Calculated properties

La2O2Te (I4/mmm) / DFT (r2SCAN) / mean vibrational wavenumber of the La sublattice: 132 cm-1 / mean vibrational wavenumber of the O sublattice: 363 cm-1 / mean vibrational wavenumber of the Te sublattice: 83 cm-1
C6H8Cl2N2O2Zn (Pc), holes / r2SCAN + SOC (remark: The holes are so heavy that they may hop rather than move in bands, which the calculation assumes) / S (300 K, doping 1e+18 cm⁻³): 746 uV/K / S (300 K, doping 1e+19 cm⁻³): 548 uV/K / S (300 K, doping 1e+20 cm⁻³): 350 uV/K / S (300 K, doping 1e+21 cm⁻³): 151 uV/K
Cd4OS3 (Pmn2_1), at a temperature of 300 K / DFT (r2SCAN) / lattice contribution to the thermal conductivity along a within one grain of size 100 nm: 2.9 W/(m K) / b-axis κph within one 100 nm crystallite: 2.6 W/(m K) / κL ∥ c (within one 100 nm grain): 3.2 W/(m K)
Na8Cu5O10 (Cm) / DFT (r2SCAN) / volume per atom: 13 Å³ per atom